compound; symmetry; system; theory; remark; result
trigonal Nb2CN; #156; (11-20) facet, 4.6-Å-thick slab; HISS; -; mean density of states in a window of roughly ±0.2 eV centred on EF 0.355 states/eV per atom
orthorhombic tungsten phosphide; -; Br atom occupying a P lattice site, 1 of 16 replaced; r2SCAN; -; ΔE_sub 4.0 eV
AgYS2; -; (001)-oriented slab, ≈12-Å-thick layer with the outermost S substituted by O, indices in the ordered crystal's lattice basis; HSE06; -; valence band maximum below the vacuum level 3.8 eV
orthorhombic NbTa2C3; #63; (001) facet, 6.7-Å-thick slab; r2SCAN; -; mean density of states in a window of roughly ±0.2 eV centred on EF 0.313 states/eV per atom
monoclinic Ga4In6As5P3Sb2; #8; -; LDA; doubtful: it includes the strain energy of another functional's geometry; mixing energy relative to In3Ga2P4Sb and In3Ga2As4Sb in the R3m structure 4.629 meV per atom
wurtzite GaN; P63mc; Be substituting for Ga, 1 in 18; PBEsol; -; ΔE_sub 1.0 eV
monoclinic CdMg2Te3; #9; (010) facet, 20.5-Å-thick slab; PBEsol; -; surface energy γ 0.3 J/m²
cubic InCuAgY; #216; neutral Cu-on-Y antisite, 32-site supercell; HSE06; -; mean density of states in a window of roughly ±0.4 eV centred on EF 0.301 states/eV per atom
orthorhombic AuAsTe; #62; (001) facet, 8.6-Å-thick slab; PBEsol; -; work function φ 5.0 eV
orthorhombic Pt6Pd2Ru; #71; -; vdW-DF2; -; calculated E_gap 0.0 eV
Ta2SnSe4; Imm2; -; PBEsol; -; calculated E_gap 0.0 eV
tetragonal ScSr2O3Cl; #129; -; PBEsol; -; static εr 35
tetragonal Ca4GeTeSe4; #87; -; PBEsol; -; "hole effective mass (harmonic mean over directions) 0.174 m_0; mixing energy relative to Ca4GeSe5 and Ca4GeTe5 in the I4 structure 5.940 meV per atom"
tetragonal Ga2Y2Mg; #127; neutral Y-on-Ga antisite, supercell size: 30 atoms, reference: pure elements; r2SCAN; -; formation energy E_f 2.6 eV
cubic TaCs2Br6; #225; (110) facet, 7.5-Å-thick slab; r2SCAN; -; work function φ 3.7 eV
rhombohedral Ta3TiO6; #148; -; LDA; -; "calculated largest energy gap near the Fermi level 0.520 eV; calculated energy gap between occupied and unoccupied states 0.520 eV"